r²SCAN+U gives MgMo₂O₄(1 1 0) surface in Fd-3m an E_vac − E_VBM of 4.0 eV. linear response in r²SCAN predicts that La7Pd3 in P63mc has a r2SCAN e-ph coupling parameter λ (incl. SOC correction, if any) of 0.81. HSE06 predicts that Ag₂BeSnTe₄ in I-42m has a calculated smallest direct gap of 0.31 eV and a calculated band gap with SOC of 0.06 eV. r²SCAN predicts that MnAl3 in P63/mmc has a maximum local moment m_max of 2.77 μ_B, a magnetization of 0.48 T, a magnitude of the spin polarization at the Fermi level of 23 % and an E(lowest non-FM order) − E(FM) of 4 meV per magnetic atom. r²SCANh predicts that LiLa3Ti2O9 in P21/c has an ε(0) of 36. r²SCAN+rVV10 gives In₄SbTe₃ in Pm-3m an intermediate-to-maximum principal plasma frequency ratio of 1, a flat-surface absorptance averaged over the solar spectrum of 42 %, a daylight transmittance at a film thickness of 10 nm of 23 %, a negative of the ratio of the real to the imaginary part of the permittivity at 633 nm of 0.00, a power reflection coefficient at 633 nm of 50 % and a difference in reflectivity between polarization directions at a wavelength of 633 nm of 0 points. r²SCAN predicts that Co₄CuGaSe₈ in F-43m has a V/N of 18 Å³/atom. r²SCAN, of the electrons alone, at long wavelengths gives O₈SnTi₃ in P2 a birefringence of 0.170 and a real part of the refractive index of 2.425. r²SCAN predicts that MoW in Cmmm has a rigidity modulus of 144 GPa and an E-modulus of 372 GPa. r²SCAN gives Heusler HfInPd₂ an intermediate-to-maximum principal plasma frequency ratio of 1, a flat-surface absorptance averaged over the solar spectrum of 44 %, a daylight transmittance at a film thickness of 10 nm of 50 %, a negative of the ratio of the real to the imaginary part of the permittivity at 800 nm of 0.732, a power reflection coefficient at 800 nm of 67 % and a difference in reflectivity between polarization directions at a wavelength of 800 nm of 0 points. r²SCAN predicts that CdCr₂Te₄ in Fd-3m has a maximum local moment m_max of 3.18 μ_B, a magnetization of 0.35 T and an E(lowest non-FM order) − E(FM) of 18 meV per magnetic atom. r²SCAN predicts that Cu₂Ga₉Y₃ in Immm has an intermediate-to-maximum principal plasma frequency ratio of 0.99, a flat-surface absorptance averaged over the solar spectrum of 38 %, a daylight transmittance at a film thickness of 10 nm of 16 %, a negative of the ratio of the real to the imaginary part of the permittivity at 633 nm of 0.00, a power reflection coefficient at 633 nm of 60 % and a difference in reflectivity between polarization directions at a wavelength of 633 nm of 6 points. r²SCAN gives N₂Ti₅ in C2/c a rigidity modulus of 97 GPa and an E-modulus of 247 GPa. G0W0 with spin-orbit coupling predicts that CdPSb in C2 has a calculated band gap of 0.7 eV. r²SCAN gives Li₂Se₃Sn in Cc a largest principal value of the r2SCAN BTE lattice thermal conductivity tensor at 300 K of 4.02 W/(m K). r²SCAN predicts that BaO₂Zn in P3₁21 has a lattice thermal conductivity along the a axis at 300 K from the Boltzmann transport equation with r2SCAN of 2.75 W/(m K), a r2SCAN lattice thermal conductivity κL in the b direction at 300 K from the phonon Boltzmann equation of 2.75 W/(m K), a lattice thermal conductivity along [001] at 300 K obtained by solving the BTE with r2SCAN force constants of 3.16 W/(m K), a phonon MFP at 50% of cumulative κL at 300 K from the Boltzmann transport equation with r2SCAN of 41.0 nm, a κL (avg., isotopically pure, 300 K, r2SCAN-BTE) of 2.90 W/(m K) and a four-phonon scattering fraction for heat-carrying modes at 300 K from the Boltzmann transport equation with r2SCAN of 9.6 %. HSE06 gives orthorhombic MgGeN2 in Pna21 an a-axis lattice thermal conductivity at 300 K (BTE, HSE06) of 64.21 W/(m K), a bb component of the lattice thermal conductivity tensor at 300 K (BTE with HSE06 force constants) of 67.21 W/(m K), a lattice thermal conductivity along the c axis at 300 K (BTE, HSE06) of 69.63 W/(m K), a κ-weighted median phonon MFP (HSE06, BTE, 300 K) of 290.6 nm, an average isotopically pure lattice thermal conductivity at 300 K (BTE, HSE06) of 73.84 W/(m K) and a fractional four-phonon scattering rate Γ4/Γ_tot of heat-carrying phonons at 300 K from the HSE06 Boltzmann transport equation (BTE) of 1.9 %. r²SCAN+rVV10 gives BeSnP2 in I-42d a largest principal value of the r2SCAN BTE lattice thermal conductivity tensor at 300 K of 36.43 W/(m K). r²SCAN gives MnNi₂ in I4₁/amd a V/N of 11 Å³/atom. Boltzmann equation in PET-OMat, on a structure that the potential relaxed and DFT didn't gives Ag2BeSiTe4 in I-4 (temperature: 300) an average lattice thermal conductivity at 300 K from the Boltzmann transport equation with a machine-learned potential of 1.42 W/(m K), a lattice thermal conductivity along the most conductive direction at 300 K from the Boltzmann transport equation with a machine-learned potential of 1.46 W/(m K), a LTC in the most thermally resistive direction at 300 K from the phonon Boltzmann equation with MLIP force constants of 1.33 W/(m K), a ratio of maximum to minimum directional lattice thermal conductivity at 300 K from the Boltzmann transport equation with a machine learning interatomic potential of 1.09, a directionally averaged lattice thermal conductivity κL of the isotopically pure crystal at 300 K from the phonon BTE with an ML potential of 1.43 W/(m K) and an avg. phonon linewidth/frequency (300 K, BTE, ML potential) of 3.10 %. r²SCAN gives BaMg₂O₈Sb₂ in R-3 a rigidity modulus of 35 GPa and an E-modulus of 85 GPa. QSGW with the vertex gives HgMg₂S₄Zn in I-42m a bandgap Eg (QSGW + vertex) of 3.49 eV and a minimum direct band gap from QSGW with vertex corrections of 3.49 eV. r²SCAN+U+rVV10 gives BaCoFO₄P in P2₁2₁2₁ a maximum local moment m_max of 2.58 μ_B, a magnetization of 0.00 T and an E(lowest non-FM order) − E(FM) of -5 meV per magnetic atom. G0W0@r²SCAN predicts that CdSiP2 in I-42d (start: r²SCAN, carriers: electrons) has a G0W0 electron effective mass along the lightest direction of 0.33 mₑ, a largest principal electron effective mass (G₀W₀) of 0.84 mₑ, a m*_DOS (electrons, G0W0) of 0.45 mₑ, an assured conduction-band density of states effective mass in the G0W0 approximation of 0.45 mₑ, a G0W0 Fermi surface complexity factor for electrons of 1.1 and an assured n-type complexity factor calculated with G0W0 of 1.1. r²SCAN+rVV10 gives the (11-23) surface of W5N6 in P63/mcm a surface formation energy of 3.1 J/m². r²SCAN gives AlMn₃V₂(11-20) surface in P-3m1 a surface formation energy of 2.1 J/m². r²SCAN, Reuss's bound at 300 K predicts that Heusler AlFe₂V has a Reuss bulk modulus KR at 300 K (r2SCAN) of 232.1 GPa. HSE06 gives As₆Ba₂Cu₇O₂₄ in P-1 (remark: without scattering by spins) an a-axis lattice thermal conductivity at 300 K (BTE, HSE06) of 2.08 W/(m K), a bb component of the lattice thermal conductivity tensor at 300 K (BTE with HSE06 force constants) of 1.43 W/(m K), a lattice thermal conductivity along the c axis at 300 K (BTE, HSE06) of 1.79 W/(m K), an average isotopically pure lattice thermal conductivity at 300 K (BTE, HSE06) of 1.77 W/(m K) and a maximum directional lattice thermal conductivity κ_lat at T = 300 K (BTE with HSE06 force constants) of 2.11 W/(m K). derived from HSE06, and from the Bethe-Salpeter equation (on r²SCAN's bands, from G0W0's gap), with any spin-orbit correction predicts that OPr₂S₂ in P2₁/c has a lowest bright exciton energy (incl. any SOC shift) of 3.56 eV. r²SCAN gives SrCaGe in Pnma a largest principal value of the r2SCAN BTE lattice thermal conductivity tensor at 300 K of 1.90 W/(m K) and a lattice thermal conductivity enhancement on isotopic purification at 300 K (r2SCAN) of 1.67 %. r²SCAN+U predicts that BaMo₂O₁₄P₃ in Cc has a wavenumber of the softest optical phonon of 59 1/cm. r²SCAN+rVV10 gives Ge₂InTe₃(0 1 1) surface in Immm a WF of 4.2 eV.